First-principles data

- zinc-blende GaAs, B_Ga-As_Ga, charge +1, spin 1/2, about Cs symmetry, nucleus: As with 1 As at 2.49 Å and 3 Ga at 2.49 Å, 4.15 Å from the atom with the most spin, mean of 2 alike: PBEsol on HSE06 geometries (remark: the isotropic part lacks core polarization; in a test radical the isotropic part was over 25% off the all-electron value) A_iso(⁷⁵As) 31.8 MHz, ⁷⁵As anisotropic hyperfine constant b (A∥ = a + 2b) 24.5 MHz
- hexagonal GaN, Fe_Ga-As_N, charge -1, spin 2, about C1 symmetry, nucleus: As with 3 Ga at 2.26 Å and 1 Fe at 2.31 Å, part of the defect, 2.31 Å from the atom with the most spin: HSE06 (remark: the isotropic part lacks core polarization; in a test radical the isotropic part was over 25% off the all-electron value) A_iso(⁷⁵As) 72.1 MHz, ⁷⁵As anisotropic hyperfine constant b (A∥ = a + 2b) 2.42 MHz